Formula & Symmetry & Method & Remark & Conductivity-to-relaxation-time ratio (undoped, a direction, 600 K) [×10¹⁸ per Ω m s] & Conductivity-to-relaxation-time ratio (undoped, a direction, 900 K) [×10¹⁸ per Ω m s] & Ratio of c-axis electrical conductivity to relaxation time at 600 K without doping [×10¹⁸ per Ω m s] & Ratio of c-axis electrical conductivity to relaxation time at 900 K without doping [×10¹⁸ per Ω m s] \\
\hline
Ag1 Cd2 In1 Se4 & I$\bar{4}$2m & r2SCAN with spin–orbit coupling & The undoped crystal's own electrons and holes change the coefficient by 10 μV/K or more up to 10¹⁹ per cm³ at 900 K, and the second set's often at heavier doping and lower temperature too. Those values hang on the gap, and on giving electrons and holes the same relaxation time. r2SCAN usually makes a gap too narrow. HSE06 gives these bands a gap of 1.13 eV & 0.0074 & 0.11 & 0.0079 & 0.12 \\